Simulation summary

PBEsol+SOC gives La₅Zn₃ (P6₃/mcm, #193) a D(E) averaged from about 0.4 eV below to about 0.4 eV above E_F of 1.374 states/eV per atom.
PET-OMAD-S (machine-learned potential) gives Rh₄AuMg₃ (I4₁/amd, #141) (10 GPa) a mean atomic volume of 13.8 Å³/atom.
WC predicts that Ru2Co5Ni3 (P3m1) has a magnetization M of 0.92 Bohr magnetons per atom.
MACE-MPA-0 (machine-learned potential) gives Ni₃Ag₆In₂ (C2/m, #12) a ΔH_f of 0.09 eV/atom.
GGA-PBEsol gives NaScS₂ (R3̄m, #166) (+1.5% uniaxial strain parallel to [112̄0]) a static dielectric constant ε_0 of 15.8.
r²SCAN predicts that VW₃O₈ (Immm, #71) has a lattice parameter a of 5.542 Å, a lattice constant b of 6.853 Å, a unit-cell edge length c of 6.862 Å, a density of 9.308 g cm⁻³ and a ⟨d_NN⟩ of 1.958 Å.
GGA-PBEsol gives HfZrOsCo (F4̄3m, #216) a lowest Γ-point phonon frequency excluding acoustic modes (imaginary reported as negative) of 156.3 1/cm.
PET-OMat-S (machine-learned potential) predicts that Ti2Mn2Co2GaAl (P-4m2) has a ΔH_f of -0.40 eV/atom.
r2SCAN+D3(BJ) gives Hf₃PtS₂Se₆ (P2/m, #10) (+1% uniaxial strain parallel to [010]) an energy difference ΔE with respect to the unstrained lattice of 0.955 meV per atom and an applied uniaxial stress (σ > 0 for tension) of 1.351 GPa.
MACE-MPA-0 (machine-learned potential) gives TaWNbC₃ (P3m1, #156) (remark: without LO-TO splitting) a highest-frequency Γ mode without LO–TO splitting of 593 1/cm.
GGA-PBEsol gives Sc₃Pd₂Ag (P4/mmm, #123) a D(E) averaged from about 0.2 eV below to about 0.2 eV above E_F of 0.757 states/eV per atom.
r²SCAN predicts that h-zirconium ruthenium phosphide (P6̄2m, #189) ((112̄0) in-plane biaxial strain of -1%) (remark: doubtful: the average over energy may be far from the value at the Fermi level itself, and can even change the other way) has a D(E) averaged from about 0.2 eV below to about 0.2 eV above E_F of 0.601 states/eV per atom.
HSE gives C₁₄H₂₄CoN₂O₁₅As₄ (C2/c, #15) (in the C₁₄H₂₄CoN₂O₁₅P₄ lattice) (remark: doubtful: the run may have ended in a false, metastable or unconverged electronic or spin state) a highest spin moment of any atom of 0.904 μ_B.
mBEEF gives C₁₀H₂₄P₂O₄ (C2/m, #12) (remark: doubtful) an orientationally averaged effective hole mass (harmonic average) of 2.784 m0.
r²SCAN predicts that Be4Mg2SeTe5 (Cm) has an average Be-site bond length (4 nearest neighbors) of 2.470 Å.
r²SCAN gives TaMoSi2C4 (P3m1) (P3m1 order with 10% unlike pairs) a density of 6.637 g cm⁻³, a ⟨d_NN⟩ of 1.948 Å, a lattice parameter a of 3.170 Å and a unit-cell edge length c of 21.91 Å.
r²SCAN gives Na4Al4As3P (P1) a mean atomic volume of 22.9 Å³/atom.
HSEsol predicts that SRO (P2₁/m, #11) has a lowest Γ-point phonon frequency excluding acoustic modes (imaginary reported as negative) of 118.3 1/cm.
LDA predicts that Sr₂Ag₄Si₃ (I4̄m2, #119) (remark: doubtful) has a D(E) averaged from about 0.2 eV below to about 0.2 eV above E_F of 0.313 states/eV per atom.
LDA predicts that Ga₅B₂P₄Sb₃ (R3m, #160) has a calculated bandgap energy of 0.00 eV.
GGA-PBEsol gives Mo₂Co₅Rh (Amm2, #38) ((010) in-plane biaxial strain of +3%) a mean atomic volume of 12.1 Å³/atom.
SCAN+rVV10 predicts that ZnHgAs₂P₂ (C2, #5) (C2 site ordering, fraction of unlike pairs = 50%) (remark: doubtful: it includes the strain energy of another functional's geometry) has a ΔH_f of -0.02 eV/atom.
WC predicts that Ti₂Co₃Al (R3̄m, #166) has a calculated bandgap energy of 0.00 eV.
MACE-MPA-0 (machine-learned potential) predicts that HfCo₄Zn₂Ge (P4/mmm, #123) has a mean atomic volume of 12.7 Å³/atom.